[r²SCAN] F₄Pd (space group No. 43): mean Bader atomic volume of palladium = 10.6 Å^3, mean Bader atomic volume of fluorine = 13.0 Å^3